Calculated properties

subsurface N migration toward the (111) surface of Pt, 10.6 N/nm² adlayer (5 per cell), initial state: weakest-bound atom at its most stable site up to 2.15 Å deep, final state: at its most stable surface site, others adsorbed throughout / BEEF-vdW + harmonic transition-state theory on rescaled rev-vdW-DF2 geometries and vibrations (remark: not checked against measurements) / rate constant at 200 °C expressed as log₁₀(k/s⁻¹): -0.5 / rate constant at 300 °C expressed as log₁₀(k/s⁻¹): 1.9 / rate constant at 400 °C expressed as log₁₀(k/s⁻¹): 3.5
N diffusion into the Si-terminated (112) surface of tetragonal WSi₂, most weakly bound N adatom at a coverage of 9.7 atoms/nm² (8 per cell), the rest remaining adsorbed, from its most stable surface site to its most stable subsurface site within 2.15 Å of the surface / RPBE + harmonic transition-state theory on rescaled rev-vdW-DF2 geometries and vibrations (remark: not checked against measurements; the layer reconstructs the surface, and other reconstructions may be lower; metastable, as a structure with one of the layer's atoms under the surface lies lower; the highest saddle may be that of a move along the surface) / rate constant at 200 °C expressed as log₁₀(k/s⁻¹): -1.4 / rate constant at 300 °C expressed as log₁₀(k/s⁻¹): 1.1 / rate constant at 400 °C expressed as log₁₀(k/s⁻¹): 2.9
amorphous CaMgSi2O6, reaction Mg-O + NH3 → Mg-NH2 + H-O of one molecule with one Mg-O bond, at one 1.96 Å bond picked as typical, with the attacked Mg bonded to 4 O, and the leaving O to 1 Si, 1 Mg and 1 Ca at angles of 104° and 127° to the bond / transition-state theory on r2SCAN+rVV10 (remark: not checked against measurements; a learned potential made the glass; other bonds change too; may be several orders of magnitude too high; the search is unsure in glasses with a metal; includes the molecule's move from another atom, where it may react more easily; the attacked bond doesn't fully break; no tunnelling or back reaction) / log10 of the first-order rate constant in s⁻¹ at 25 °C for a molecule adjacent to the bond: -14.6
inward diffusion of N at the Si-terminated NbSi2(10-12) surface, the most weakly bound atom of an adsorbed layer of 9.8 N atoms/nm² (10 per cell), with the others left on the surface, from its most stable site up to 2.15 Å deep to that 2.15 to 4.3 Å deep / rev-vdW-DF2 + harmonic transition-state theory (remark: not checked against measurements; the layer reconstructs the surface, and other reconstructions may be lower) / rate constant at 200 °C expressed as log₁₀(k/s⁻¹): -7.1 / rate constant at 300 °C expressed as log₁₀(k/s⁻¹): -3.5 / rate constant at 400 °C expressed as log₁₀(k/s⁻¹): -1.0
inward diffusion of H at the Al-terminated γ-TiAl(110) surface, indices of the four-atom cell, the most weakly bound atom of an adsorbed layer of 10.2 H atoms/nm² (7 per cell), with the others left on the surface, from its most stable site up to 2.15 Å deep to that 2.15 to 5 Å deep, no tunneling / rev-vdW-DF2 + harmonic transition-state theory (remark: not checked against measurements) / rate constant at 200 °C expressed as log₁₀(k/s⁻¹): 7.3 / rate constant at 300 °C expressed as log₁₀(k/s⁻¹): 8.3 / rate constant at 400 °C expressed as log₁₀(k/s⁻¹): 9.0
nitrogen ingress at the (100) face of rhodium, weakest-bound of 6 N adatoms per supercell (10.4 atoms/nm²), from its preferred subsurface site in the top 2.15 Å to its preferred site 2.15 to 4.3 Å below the surface, others still adsorbed / r2SCAN+rVV10 + harmonic transition-state theory on rescaled rev-vdW-DF2 geometries and vibrations (remark: not checked against measurements; a whole plane shifted sideways, so it may depend on the slab's size; metastable, as a structure with one of the layer's atoms under the surface lies lower) / rate constant at 200 °C expressed as log₁₀(k/s⁻¹): 4.2 / rate constant at 300 °C expressed as log₁₀(k/s⁻¹): 5.8 / rate constant at 400 °C expressed as log₁₀(k/s⁻¹): 6.9
inward diffusion of O on Ni-terminated δ-Ni₂Si (100), axes b < a < c, 1.9 O atoms/nm², from its most stable site on the surface to that up to 2.15 Å deep / BEEF-vdW + harmonic transition-state theory on rescaled rev-vdW-DF2 geometries and vibrations (remark: not checked against measurements) / rate constant at 200 °C expressed as log₁₀(k/s⁻¹): -15.4 / rate constant at 300 °C expressed as log₁₀(k/s⁻¹): -10.4 / rate constant at 400 °C expressed as log₁₀(k/s⁻¹): -7.0
outward diffusion of F at the Mo(111) surface, the most weakly bound atom of an adsorbed layer of 5.8 F atoms/nm² (3 per cell), with the others left on the surface, from its most stable site up to 2.15 Å deep to that on the surface / r2SCAN+rVV10 + harmonic transition-state theory on rescaled rev-vdW-DF2 geometries and vibrations (remark: not checked against measurements; a lower route may have been missed) / rate constant at 200 °C expressed as log₁₀(k/s⁻¹): 9.1 / rate constant at 300 °C expressed as log₁₀(k/s⁻¹): 9.7 / rate constant at 400 °C expressed as log₁₀(k/s⁻¹): 10.2
inward diffusion of F at the Al/Ir-terminated IrAl(110) surface, the most weakly bound atom of an adsorbed layer of 5.9 F atoms/nm² (3 per cell), with the others left on the surface, from its most stable site on the surface to that up to 2.15 Å deep / RPBE + harmonic transition-state theory on rescaled rev-vdW-DF2 geometries and vibrations (remark: not checked against measurements; a whole plane shifted sideways, so it may depend on the slab's size; the saddle leads to a state with another adatom moved) / rate constant at 200 °C expressed as log₁₀(k/s⁻¹): -44.5 / rate constant at 300 °C expressed as log₁₀(k/s⁻¹): -34.7 / rate constant at 400 °C expressed as log₁₀(k/s⁻¹): -27.8
outward migration of atomic carbon at the silicon-terminated (021) surface of ZrSi₂, axes c < a < b, 1.6 C atoms/nm², from its most stable site 2.58 to 5.16 Å deep to that up to 2.58 Å deep / BEEF-vdW + harmonic transition-state theory on rescaled rev-vdW-DF2 geometries and vibrations (remark: not checked against measurements) / rate constant at 200 °C expressed as log₁₀(k/s⁻¹): 4.7 / rate constant at 300 °C expressed as log₁₀(k/s⁻¹): 6.2 / rate constant at 400 °C expressed as log₁₀(k/s⁻¹): 7.2
gas-phase reaction CH2CCHNH2 → CHCCHNH + H2 / transition-state theory on PBE0-D3(BJ) with Lindemann falloff (remark: the same calculation in ωB97M-V missed its lab check on main-group rates) / log10 of the rate constant in s⁻¹ at 300 °C in 100 Pa of N₂: -14.8
penetration of atomic hydrogen into the aluminum-terminated (110) surface of Al₃Ti, adsorbed hydrogen at 10.0 atoms/nm² (7 per cell), the least strongly bound atom going from its preferred site ≤2.15 Å deep on to the preferred site 2.15–5 Å deep, co-adsorbates left on the surface, classical hopping without tunneling / rev-vdW-DF2 + harmonic transition-state theory (remark: not checked against measurements) / rate constant at 200 °C expressed as log₁₀(k/s⁻¹): 2.7 / rate constant at 300 °C expressed as log₁₀(k/s⁻¹): 4.6 / rate constant at 400 °C expressed as log₁₀(k/s⁻¹): 5.8
glassy MgAl₂O₄, reaction Mg-O + HF → Mg-F + H-O of one molecule with one Mg-O bond, a single bond of length 2.01 Å selected for low TS energy, target Mg bound to 5 O, departing O bound to 2 Al plus 1 Mg at 98° and 151° from the bond / transition-state theory on r2SCAN+rVV10 (remark: not checked against measurements; a learned potential made the glass; other bonds change too; the search is unsure in glasses with a metal; includes the molecule's move from another atom, where it may react more easily; the attacked bond doesn't fully break; no tunnelling or back reaction) / log10 of the first-order rate constant in s⁻¹ at 400 °C for a molecule adjacent to the bond: 11.7 / log10 of the first-order rate constant in s⁻¹ at 900 °C for a molecule adjacent to the bond: 12.1
glassy MgSiO₃, reaction Mg-O + H2 → Mg-H + H-O of one molecule with one Mg-O bond, at one representative 2.03 Å Mg–O bond, attacked Mg coordinated by 5 O, leaving O by 1 Si and 2 Mg at 121° and 124° to that bond / transition-state theory on r2SCAN+rVV10 (remark: not checked against measurements; a learned potential made the glass; other bonds change too; the search is unsure in glasses with a metal; no tunnelling or back reaction) / log10 of the first-order rate constant in s⁻¹ at 400 °C for a molecule adjacent to the bond: -1.8 / base-10 logarithm of the per-bond reaction rate in s⁻¹ under equilibrium with the gas phase (p = 1 bar, T = 400 °C): -11.1 / log10 of the first-order rate constant in s⁻¹ at 900 °C for a molecule adjacent to the bond: 4.2 / base-10 logarithm of the per-bond reaction rate in s⁻¹ under equilibrium with the gas phase (p = 1 bar, T = 900 °C): -3.7
N migration toward the interior of NiAl at its Al/Ni-terminated (110) facet, most weakly bound N adatom at a coverage of 10.0 atoms/nm² (7 per cell), the rest remaining adsorbed, from its most stable surface site to its most stable subsurface site within 2.15 Å of the surface / BEEF-vdW + harmonic transition-state theory on rescaled rev-vdW-DF2 geometries and vibrations (remark: not checked against measurements; the layer reconstructs the surface, and other reconstructions may be lower; metastable, as a structure with a displaced host atom lies over 1 eV lower) / rate constant at 200 °C expressed as log₁₀(k/s⁻¹): -6.1 / rate constant at 300 °C expressed as log₁₀(k/s⁻¹): -2.8 / rate constant at 400 °C expressed as log₁₀(k/s⁻¹): -0.5
near-surface N migration away from the bulk at stepped Ir(211), initial state: most stable site 2.15–4.3 Å deep, final state: most stable subsurface site down to 2.15 Å, moving atom: the most weakly adsorbed of 7 N per cell (9.6 nm⁻²), others remain adsorbed / BEEF-vdW + harmonic transition-state theory on rescaled rev-vdW-DF2 geometries and vibrations (remark: not checked against measurements) / rate constant at 200 °C expressed as log₁₀(k/s⁻¹): -0.8 / rate constant at 300 °C expressed as log₁₀(k/s⁻¹): 1.7 / rate constant at 400 °C expressed as log₁₀(k/s⁻¹): 3.4